DFT results

r²SCAN predicts that KNaBa4Ir2O12 (space group P-1) has a magnetization M of 0.00 Bohr magnetons per atom.

r²SCAN predicts that MgCdPN3 (space group Pna21, orthorhombic) has a volume per atom of 11.8 A^3/atom.

r²SCAN predicts that FeSi-type PtAl has a magnetization M of 0.00 Bohr magnetons per atom.

r²SCAN gives LuAg3Hg2 (space group P-62m, hexagonal) a magnetization M of 0.00 Bohr magnetons per atom.

the study of doping limits (r2SCAN, against HSE06's band edges) gives KCuIr2S4 (space group P-3m1) a p-type Fermi level limit above Ev of 0.20 eV and an n-type Fermi-level pinning position below the conduction band edge of 1.67 eV.

r2SCAN+U predicts that GdTiSiO5 (space group P-1, triclinic) has a D_calc of 5.50 g/cm3 and a ΔE vs. competing phases of -19 meV atom⁻¹.

r²SCAN predicts that the (0001) facet of LiSn4Se8 (space group R-3m, rhombohedral) has an IP of 5.67 eV.

r²SCAN predicts that the (001) facet of Cs2RbTeF (space group Imma, orthorhombic) has an E_surf of 0.21 J m-2.

r²SCAN gives a neutral Ag vacancy defect (Vac_Ag) in LiAgSe (space group F-43m, cubic) (Ag-rich limit) a defect formation enthalpy ΔHf of 0.32 eV.

RPBE gives the (10-1) facet of Na2PtCuSn2 (space group P21/m, monoclinic) an adsorption energy of atomic oxygen at the GGA-RPBE level of 0.50 eV, a RPBE adsorption energy of CO of -0.82 eV and a RPBE ΔΔE_ads (O − CO) of 1.32 eV.

r²SCAN predicts that dicalcium ruthenate (space group P21/c, monoclinic) has a bulk modulus of 139 GPa.

r²SCAN gives the (001) surface of RbPtGa6 (space group P4/mmm) an E_surf of 0.69 J m-2.

r²SCAN predicts that K3ScF6 (space group Ia-3, cubic) has a G of 14 GPa and a modulus of elasticity of 36 GPa.

HSE06 gives BiAs3O6 (space group P-1, triclinic) a computed min. direct gap of 3.74 eV, a computed electronic band gap Eg with SOC included of 3.54 eV, a D_calc of 4.75 g/cm3 and a ΔE vs. competing phases of 37 meV atom⁻¹.

r²SCAN gives Sc7HfW11SbO48 (space group P1, triclinic) a volume per atom of 18.4 A^3/atom.

r²SCAN gives the (001) surface of LiBaPd (space group Pnma) an E_surf of 0.56 J m-2.

HSE06 predicts that BiMnSbSeS3 (space group Cmc21) has a computed min. direct gap of 1.85 eV.

r2SCAN+rVV10 gives the (0001) surface of NaTi5O4 (space group R3m) an E_surf of 1.16 J m-2.

r²SCAN gives the (111) facet of LiIrAl2 (space group Fm-3m, cubic) (same orientation, cut at a different position) an E_surf of 1.36 J m-2.

PET-MAD corrected by r2SCAN, by classical dynamics gives KCu5S3 (space group Cmcm, orthorhombic) (element: Cu, temperature: 600, vacancies: 0) a log Cu tracer diffusivity (or upper bound) in the defect-free crystal at 600 K of -5.15 log₁₀ of cm²/s, a log₁₀ Cu-ion conductivity (or upper bound) of the defect-free crystal at 600 K from MD with a DFT-corrected potential of 0.23 S/cm and an activation energy for Cu diffusion in the perfect crystal from MD with a DFT-corrected potential of 0.16 eV.

the study of a defect in HSE06 (with r2SCAN+rVV10's lattice and size correction) predicts that a H interstitial defect (H_i) in sodium gallate (space group R-3m, rhombohedral) has an E_f(H_i⁺, EF = E_VBM) from HSE06 referenced to H2(g) of -1.24 eV.

HSE06 predicts that Zn2Ni(BF4)2F6 (space group R-3, rhombohedral) has a computed min. direct gap of 3.36 eV.

r²SCAN gives Ba2CaZrH2O4 (space group P4/mmm, tetragonal) an E_f of -2.57 eV per atom.

r2SCAN+rVV10 predicts that Cs5Ba4Nb4O16 (space group P-1, triclinic) has a magnetization M of 0.00 Bohr magnetons per atom.

r²SCAN gives the (10-11) facet of Hf3TaWSi3N (space group P-31m, trigonal) a WF of 3.79 eV.

r²SCAN predicts that TaNbC2 (space group P63/mmc) has a magnetization M of 0.00 Bohr magnetons per atom.

r²SCAN gives the (001) facet of NiCuSb2 (space group Pmma, orthorhombic) (non-spin-polarized) an E_surf of 0.68 J m-2.

HSE06 gives Bi2TeS2 (space group P3m1, trigonal) a computed min. direct gap of 1.18 eV.

r²SCAN gives TiWMo6Co8Si8 (space group Pm, monoclinic) a volume per atom of 12.0 A^3/atom.

r2SCAN+rVV10 predicts that MgAl2Sb4I8 (space group P-3m1, trigonal) has a G of 10 GPa and a modulus of elasticity of 26 GPa.

r²SCAN predicts that the (010) facet of wolframite-type indium vanadate (space group P2/c, monoclinic) has a r2SCAN molecular adsorption energy of H2 of -0.07 eV.

r2SCAN+rVV10 predicts that Pb2(BF4)F3 (space group P-1, triclinic) has a D_calc of 6.59 g/cm3 and a cohesion energy of 4.70 eV per atom.